crystal, case, theory, remark, result
gas-phase reaction GeCl3(SH) → GeCl3 + SH, -, ωB97M-V//PBE0-D3(BJ), not checked against measurements, BDE at 298 K 302.3 kJ mol⁻¹; ΔGr at 298 K and 1 bar 258 kJ mol⁻¹; ΔGr at 500 K and 1 bar 227 kJ mol⁻¹; ΔGr at 700 K and 1 bar 197 kJ mol⁻¹
gas-phase reaction ZnCl(NMe2) → ZnCl + NMe2, -, CCSD(T)//PBE0-D3(BJ), not checked against measurements, BDE at 298 K 297.4 kJ mol⁻¹
the gas-phase reaction BiMe2(SH) → BiMe2 + SH, -, CCSD(T)//PBE0-D3(BJ), not checked against measurements, BDE at 298 K 243.4 kJ mol⁻¹
gas-phase reaction Si(NH2)(NMe2)3 → Si(NH2)(NMe2)2 + NMe2, -, r²SCAN-D4//PBE0-D3(BJ), not checked against measurements, BDE at 298 K 373.9 kJ mol⁻¹
gas-phase reaction BiEt3 → BiEt2 + Et, -, PBE0-D3(BJ), not checked against measurements, BDE at 298 K 193.5 kJ mol⁻¹; reaction entropy at 298 K and 1 bar 195 J/(mol K)
gas-phase reaction ZrCp(OiPr)3 → ZrCp(OiPr)2 + OiPr, -, ωB97M-V//PBE0-D3(BJ), not checked against measurements, BDE at 298 K 451.0 kJ mol⁻¹; ΔGr at 298 K and 1 bar 393 kJ mol⁻¹; ΔGr at 500 K and 1 bar 351 kJ mol⁻¹; ΔGr at 700 K and 1 bar 310 kJ mol⁻¹
gas-phase reaction Si(tBu)4 → Si(tBu)3 + tBu, -, ωB97M-V//PBE0-D3(BJ), -, BDE at 298 K 302.2 kJ mol⁻¹; ΔGr at 298 K and 1 bar 226 kJ mol⁻¹; ΔGr at 500 K and 1 bar 176 kJ mol⁻¹; ΔGr at 700 K and 1 bar 128 kJ mol⁻¹
gas-phase reaction AlFCl2 → AlCl2 + F, -, PBE0-D3(BJ), not checked against measurements, BDE at 298 K 612.9 kJ mol⁻¹; reaction entropy at 298 K and 1 bar 138 J/(mol K)
gas-phase reaction GeF4(NH2Me) → GeF4 + MeNH2, -, PBE0-D3(BJ), not checked against measurements, BDE at 298 K 85.9 kJ mol⁻¹; reaction entropy at 298 K and 1 bar 151 J/(mol K)
gas-phase reaction Co(C5Me5)2 → Co(C5Me5) + C5Me5, -, ωB97M(2)//PBE0-D3(BJ), not checked against measurements; far from the other functionals; a ground state's spin is unsure, BDE at 298 K 497.4 kJ mol⁻¹
gas-phase reaction GeH3(OEt) → GeH2(OEt) + H, -, ωB97M-V//PBE0-D3(BJ), -, BDE at 298 K 343.4 kJ mol⁻¹; ΔGr at 298 K and 1 bar 307 kJ mol⁻¹; ΔGr at 500 K and 1 bar 282 kJ mol⁻¹; ΔGr at 700 K and 1 bar 255 kJ mol⁻¹
the gas-phase reaction ZnH(tBu) → ZnH + tBu, -, CCSD(T)//PBE0-D3(BJ), the same calculation in ωB97M-V missed its lab check, BDE at 298 K 272.7 kJ mol⁻¹
gas-phase reaction Ti(NMe2)4(NH2Me) → Ti(NMe2)4 + MeNH2, -, PBE0-D3(BJ), not checked against measurements, BDE at 298 K 20.0 kJ mol⁻¹; reaction entropy at 298 K and 1 bar 171 J/(mol K)
the gas-phase reaction SnMe(OMe)3 → Sn(OMe)3 + Me, -, CCSD(T)//PBE0-D3(BJ), -, BDE at 298 K 290.9 kJ mol⁻¹
gas-phase reaction BMe2(OMe) → BMe(OMe) + Me, -, ωB97M(2)//PBE0-D3(BJ), not checked against measurements, BDE at 298 K 433.6 kJ mol⁻¹
the gas-phase reaction CFCl3 → CFCl2 + Cl, -, PBE0-D3(BJ), -, BDE at 298 K 302.5 kJ mol⁻¹; reaction entropy at 298 K and 1 bar 154 J/(mol K)
the gas-phase reaction InH2F → InHF + H, -, r²SCAN-D4//PBE0-D3(BJ), not checked against measurements, BDE at 298 K 277.2 kJ mol⁻¹
the gas-phase reaction Ti(SiH3)Cl3 → TiCl3 + SiH3, -, PBE0-D3(BJ), not checked against measurements, BDE at 298 K 158.5 kJ mol⁻¹; reaction entropy at 298 K and 1 bar 157 J/(mol K)
gas-phase reaction InCl2(hfac) → InCl2 + hfac, hfac: hexafluoroacetylacetonato, ωB97M-V//PBE0-D3(BJ), not checked against measurements, BDE at 298 K 367.3 kJ mol⁻¹; ΔGr at 298 K and 1 bar 304 kJ mol⁻¹; ΔGr at 500 K and 1 bar 258 kJ mol⁻¹; ΔGr at 700 K and 1 bar 213 kJ mol⁻¹
gas-phase reaction SnHI3 → SnI3 + H, -, ωB97M-V//PBE0-D3(BJ), -, BDE at 298 K 267.2 kJ mol⁻¹; ΔGr at 298 K and 1 bar 232 kJ mol⁻¹; ΔGr at 500 K and 1 bar 207 kJ mol⁻¹; ΔGr at 700 K and 1 bar 183 kJ mol⁻¹
gas-phase reaction InBr3(NHMe2) → InBr3 + HNMe2, -, CCSD(T)//PBE0-D3(BJ), -, BDE at 298 K 142.8 kJ mol⁻¹
gas-phase reaction MgHCl → MgCl + H, -, ωB97M(2)//PBE0-D3(BJ), not checked against measurements, BDE at 298 K 281.2 kJ mol⁻¹
gas-phase reaction BH2(tBu) → BH2 + tBu, -, r²SCAN-D4//PBE0-D3(BJ), not checked against measurements, BDE at 298 K 364.7 kJ mol⁻¹
gas-phase reaction Nb(tBu)F4 → NbF4 + tBu, -, PBE0-D3(BJ), not checked against measurements, BDE at 298 K 183.9 kJ mol⁻¹; reaction entropy at 298 K and 1 bar 181 J/(mol K)
gas-phase reaction InF2Cl → InF2 + Cl, -, ωB97M-V//PBE0-D3(BJ), not checked against measurements, BDE at 298 K 354.7 kJ mol⁻¹; ΔGr at 298 K and 1 bar 316 kJ mol⁻¹; ΔGr at 500 K and 1 bar 290 kJ mol⁻¹; ΔGr at 700 K and 1 bar 263 kJ mol⁻¹
gas-phase reaction Co(dmamp)3 → Co(dmamp)2 + dmamp, dmamp: 1-dimethylamino-2-methyl-2-propoxo, r²SCAN-D4//PBE0-D3(BJ), not checked against measurements; a ground state's spin is unsure, BDE at 298 K 144.9 kJ mol⁻¹
gas-phase reaction PbCl4 → PbCl3 + Cl, -, PBE0-D3(BJ), -, BDE at 298 K 242.8 kJ mol⁻¹; reaction entropy at 298 K and 1 bar 150 J/(mol K)
the gas-phase reaction GeCl(OH)3 → GeCl(OH)2 + OH, -, ωB97M(2)//PBE0-D3(BJ), not checked against measurements, BDE at 298 K 432.1 kJ mol⁻¹
the gas-phase reaction ZrCl3(NEt2) → ZrCl3 + NEt2, -, CCSD(T)//PBE0-D3(BJ), not checked against measurements, BDE at 298 K 385.3 kJ mol⁻¹
the gas-phase reaction AlCl3(PH3) → AlCl3 + PH3, -, CCSD(T)//PBE0-D3(BJ), -, BDE at 298 K 73.8 kJ mol⁻¹
gas-phase reaction SeEtCl → SeCl + Et, -, ωB97M(2)//PBE0-D3(BJ), -, BDE at 298 K 263.8 kJ mol⁻¹
gas-phase reaction TaCl4(OtBu) → TaCl4 + OtBu, -, PBE0-D3(BJ), not checked against measurements, BDE at 298 K 391.8 kJ mol⁻¹; reaction entropy at 298 K and 1 bar 184 J/(mol K)